DFT results

According to DFT (PBEsol), MgCdHg2Te4 [P3m1] has a volume per atom of 34.2 Å³ per atom.
At the mBEEF level, Ca3ZnO4 [Pm] shows a theoretical smallest direct gap of 2.757 eV.
According to HSE06 hybrid DFT, Li2Cd2PSb [R3m] has a theoretical bandgap energy of 0.38 eV.
At the r2SCAN meta-GGA level, trimolybdenum phosphide [Pm-3n] (remark: doubtful) shows a N(E) within ~0.2 eV of E_F of 0.512 states/eV per atom.